An O atom (bonded to 4 In; 3.12 Å from the defect) at interstitial H (charge -1; as H on metal; nearest metals Ga at 1.8 Å, In at 2.0 Å, Ga at 2.9 Å, In at 2.9 Å and In at 3.0 Å) in am-InGaZnO₄ was studied in DFT (r2SCAN) (remark: such values missed their lab check; a learned potential made the glass; usually not the lowest form at this charge), where its ¹⁷O C_Q equals -2.10 MHz and its quadrupolar asymmetry equals 0.48.